Computed values

Formula & Symmetry & Method & Remark & Static dielectric constant \\
\hline
MgB$_2$C$_2$ & Pnnm, orthorhombic & r2SCAN meta-GGA & - & 12 \\
Mg(ClO$_4$)$_2$ & P2$_1$/c, monoclinic & r2SCAN meta-GGA & - & 5 \\
RbMnAs & P4/nmm & r²SCAN+rVV10 and HSE06 & - & 10 \\
Bi$_4$O$_7$ & P$\bar{1}$, triclinic & r2SCAN meta-GGA & - & 36 \\
MgWF$_6$ & R$\bar{3}$, rhombohedral & r²SCAN+U and HSE06 & - & 5 \\
P2TeSe6 & R3 & r²SCAN and r²SCAN+rVV10 & - & 22 \\
Ba$_5$Ir$_2$O$_{10}$ & C222$_1$, orthorhombic & PBEsol+U & - & 27 \\
Sr2Ca2P2O & I4/mmm & r2SCAN meta-GGA & - & 20 \\
CsSbClF$_3$ & I$\bar{4}$2m, tetragonal & r2SCAN meta-GGA & - & 13 \\
Na$_6$PbO$_5$ & I4mm, tetragonal & r2SCAN meta-GGA & - & 8 \\
ReOF$_4$ & C2/c, monoclinic & r²SCAN+rVV10 and HSE06 & - & 4 \\
RbSF$_5$ & Pnma, orthorhombic & r2SCAN meta-GGA & - & 7 \\
Ba$_2$Ta$_6$O$_{15}$(TeO$_3$)$_2$ & C2/m, monoclinic & r2SCAN meta-GGA & - & 34 \\
CdC$_{10}$N$_2$H$_8$I$_2$ & Cmmm, orthorhombic & r²SCAN and r²SCAN+rVV10 & has imaginary modes & 5 \\
Ba3YSb3 & C2/c & r²SCAN and r²SCAN+rVV10 & - & 20 \\
BaZn2V2O8 & P-3 & r2SCAN meta-GGA & - & 8 \\